First-principles data

When the initial uptake of MoCl5 after the inhibitor benzotriazole (100 Pa; a full layer wherever it stays) on bare Mo(110) versus amorphous Si3N4 with 4.3 NH2 and 4.3 NH per nm² (precursor at 10 Pa) is calculated with transition-state theory on optB88-vdW//r2SCAN+rVV10 (no better than guessing on published processes) (remark: r2SCAN+rVV10 missed its lab check on sticking probabilities; first steps on ideal surfaces, not a film's selectivity; one patch of a glass that a learned potential made; the limits are for a further step that takes 1 s or no time; the slab has a lower form; this approach missed its lab check on selectivity; uptake on Mo(110) may be too high; uptake on Si3N4 is rough), the lower limit of log_10[R_uptake(Mo(110))/R_uptake(Si3N4)] at 250 °C is 9.8, the lower limit of log_10[R_uptake(Mo(110))/R_uptake(Si3N4)] at 400 °C is 8.9, the lower limit of log_10[R_uptake(Mo(110))/R_uptake(Si3N4)] at 550 °C is 8.4, the upper bound on log10 of the uptake-rate ratio, Mo(110) to Si3N4, at 250 °C is 22.8, the upper bound on log10 of the uptake-rate ratio, Mo(110) to Si3N4, at 400 °C is 19.0 and the upper bound on log10 of the uptake-rate ratio, Mo(110) to Si3N4, at 550 °C is 16.6.